Simulation summary

compound; symmetry; case; functional; Seebeck coefficient at 900 K and a carrier concentration of 1e+18 cm⁻³ [μV K⁻¹]; Seebeck coefficient at 900 K and a carrier concentration of 1e+19 cm⁻³ [μV K⁻¹]; Seebeck coefficient at 900 K and a carrier concentration of 1e+20 cm⁻³ [μV K⁻¹]; Seebeck coefficient at 900 K and a carrier concentration of 1e+21 cm⁻³ [μV K⁻¹]
silica; Cc; holes; r2SCAN + spin-orbit coupling; 828; 630; 431; 232
KCuS; Pnma; electrons; r2SCAN + spin-orbit coupling; -606; -408; -221; -90